* Ca3Hg2 (P4/mbm, No. 127): GGA-PBE (remark: doubtful) mean density of states in a window of roughly ±0.2 eV centred on EF 0.863 states/eV per atom
* ZrTiWN3 (P3m1, No. 156): GGA-PBEsol mean density of states in a window of roughly ±0.2 eV centred on EF 0.445 states/eV per atom
* Pt3Cd3Sn2 (Pmm2, No. 25), +3% biaxial (001) strain at constant perpendicular cell length: GGA-PBE (remark: doubtful) mean density of states in a window of roughly ±0.2 eV centred on EF 0.386 states/eV per atom
* AuCuSb (P4/nmm, No. 129): GGA-PBEsol mean density of states in a window of roughly ±0.2 eV centred on EF 0.319 states/eV per atom
* Sr2IrO4 (I4/mmm, No. 139): GGA-PBE mean density of states in a window of roughly ±0.2 eV centred on EF 0.519 states/eV per atom
* CaPbNb2O6 (P4/mmm, No. 123): r²SCAN mean density of states in a window of roughly ±0.2 eV centred on EF 0.319 states/eV per atom
* Re2S3Se, two-dimensional crystal: vdW-DF-cx mean density of states in a window of roughly ±0.2 eV centred on EF 0.252 states/eV per atom
* TiCuAs (P63/mmc): vdW-DF mean density of states in a window of roughly ±0.2 eV centred on EF 0.486 states/eV per atom
* Ta2VSi6 (C222, No. 21), ε_biax = -3% in the (001) plane: LDA mean density of states in a window of roughly ±0.2 eV centred on EF 0.433 states/eV per atom
* In4P3As (R-3m, No. 166), ε_biax = -2.4% in the (10-10) plane: GGA-PBE mean density of states in a window of roughly ±0.2 eV centred on EF 0.507 states/eV per atom, ΔE vs. the undeformed cell 9.256 meV/atom, average in-plane stress (tensile positive) -2.899 GPa
* MnFeNi6 (P4/mmm, No. 123), ε_biax = +0.8% in the (001) plane: GGA-PBE mean density of states in a window of roughly ±0.2 eV centred on EF 0.717 states/eV per atom, spin polarization near the Fermi level -44.05 %, maximum atom-resolved spin moment 3.358 μ_B, ΔE vs. the undeformed cell 1.102 meV/atom, average in-plane stress (tensile positive) 1.913 GPa
* Ba2BiNbO6 (P4/mmm): rSCAN mean density of states in a window of roughly ±0.2 eV centred on EF 0.107 states/eV per atom
* La2ZnGe3Si3 (Amm2, No. 38): GGA-PBEsol mean density of states in a window of roughly ±0.2 eV centred on EF 0.292 states/eV per atom
* TiCoGa5 (P4/mmm, No. 123), uniaxial [001] strain of +2%: GGA-PBEsol mean density of states in a window of roughly ±0.2 eV centred on EF 0.410 states/eV per atom
* Pt2PdNiGe4 (Pm), -4.5% uniaxial strain along [001]: GGA-PBE mean density of states in a window of roughly ±0.2 eV centred on EF 0.281 states/eV per atom, ΔE vs. the undeformed cell 11.69 meV/atom, uniaxial stress σ (positive in tension) -5.023 GPa
* CoCu (P-6m2, No. 187), ε_biax = +0.75% in the (10-10) plane: r²SCAN mean density of states in a window of roughly ±0.2 eV centred on EF 0.524 states/eV per atom, average vF 5.310 10⁵ m/s, spin polarization near the Fermi level -45.84 %, maximum atom-resolved spin moment 1.872 μ_B